First-principles data

crystal; case; method; remark; log10(R_Ru(0001)/R_Si3N4) for uptake at 150 °C; log10(R_Ru(0001)/R_Si3N4) for uptake at 250 °C; log10(R_Ru(0001)/R_Si3N4) for uptake at 350 °C
bare Ru(0001) vs. amorphous Si3N4, NH2 and NH densities 4.3 and 4.3 nm⁻²; "initial uptake of bis(ethylcyclopentadienyl)ruthenium after the inhibitor acetylacetone (enol) (100 Pa; a layer with a one-molecule gap in each cell wherever it stays), precursor partial pressure 10 Pa"; transition-state theory on optB88-vdW//r2SCAN+rVV10 (no better than guessing on published processes); "r2SCAN+rVV10 missed its lab check on sticking probabilities; first steps on ideal surfaces, not a film's selectivity; one patch of a glass that a learned potential made; the slab has a lower form; this approach missed its lab check on selectivity; uptake on Ru(0001) may be too high; uptake on Si3N4 is rough"; 30.9; 25.4; 21.4